Within r2SCAN, ordered YTe0.75Se1.25 (Fmm2, orthorhombic) (remark: doubtful: the cell and its end members may not have kept one structure) is found to have a ΔH_mix relative to YTe2 (P4/nmm) and YSe2 (P4/nmm) of 33.39 meV per atom. Within HSE06, ordered YTe1.25Se0.75 (Fmm2, orthorhombic) (remark: doubtful: the cell and its end members may not have kept one structure) is found to have a ΔH_mix relative to YTe2 (P4/nmm) and YSe2 (P4/nmm) of 38.82 meV per atom.